DFT results

defect chalcopyrite zinc indium telluride / DFT (r2SCAN) / crystal density: 5.56 g cm⁻³ / formation energy with respect to competing phases: -16 meV/atom / energy of cohesion: 2.70 eV atom⁻¹; vs measured: density 5.82 g/cm³ (direct experimental density, not x-ray)